Simulation summary

We ran PBEsol + Boltzmann transport with electron-phonon scattering on SrPb [Cmcm] (axes c < a < b) (remark: the same calculation in r2SCAN missed its lab check) and found that its electron-phonon resistivity at 295 K along [100] is 37.0 μΩ cm, its electron-phonon resistivity at 295 K along [010] is 68.1 μΩ cm, its ρ$_{ph}$ along the c axis at 295 K is 25.0 μΩ cm, its resistivity due to phonon scattering at T = 295 K (1/σ$_{avg}$, with σ averaged over directions) is 36.7 μΩ cm and its λ$_{mfp}$ at 295 K, from ρλ/ρ$_e$-ph is 8.33 nm.

We ran r2SCAN + Boltzmann transport with electron-phonon scattering on CsCl-type LuPd [Pm-3m] (remark: this method missed its lab check) and found that its ρ$_{ph}$(295 K) is 7.77 μΩ cm and its λ$_{mfp}$ at 295 K, from ρλ/ρ$_e$-ph is 10.8 nm.